(101)-oriented α-cristobalite SiO2 with a single-silanol surface concentration of 4.9 × 10¹⁴ cm⁻², Cl atom (bonded to In; accepting an H bond from O; one of 3 alike) of intact adsorbed InCl3, coverage 0.61 per nm² by r2SCAN ΔSCF on r2SCAN+rVV10 geometries (remark: its lab check passed, but had no case like this) → EB(Cl 2p3/2) (adsorbate-free surface E_vac = 0, calibrated to one experimental line) 204.89 eV
hydroxylated α-Al2O3(0001) surface with 15.3 bridging OH groups per nm², Cl atom (bonded to Ta; accepting 2 H bonds from O; one of 5 alike) of intact adsorbed TaCl5, coverage 0.73 per nm² by PBEsol ΔSCF on r2SCAN+rVV10 geometries (remark: its lab check passed, but had no case like this; a bond of the surface opens) → EB(Cl 2p3/2) (adsorbate-free surface E_vac = 0, calibrated to one experimental line) 203.26 eV
O(2×2)/Ru(0001) surface with hcp-site O at 1/4 ML coverage, Cl atom (bonded to 2 Ru of the surface) of reacted MoO2Cl2 (split into ClMoO2 (on O and Ru) and Cl (on Ru)), coverage 0.99 per nm² by PBEsol ΔSCF on r2SCAN+rVV10 geometries (remark: its lab check passed, but had no case like this; other products may be lower) → chlorine 2p3/2 electron binding energy below the Fermi level after calibration against a single experimental peak 198.40 eV